Within DFT (LDA), orthorhombic CsMg2Hg2As3 in Pmmm (remark: doubtful: the gap is so narrow that the bands may be crossed or inverted) is found to have a theoretical band gap Eg of 0.08 eV.
Within DFT-HSE06, the (10-10) surface of CoSn8 in P-62m (13.9 Å film) is found to have a theoretical band gap Eg of 0.00 eV.
Within vdW-DF3-opt1, monoclinic ordered MoSi0.5Ge1.5 in Cm is found to have a theoretical band gap Eg of 0.00 eV.
Within DFT-HSE06, the (110) surface of La4GeP2 in Cmcm (8.1 Å film) is found to have a theoretical band gap Eg of 0.00 eV.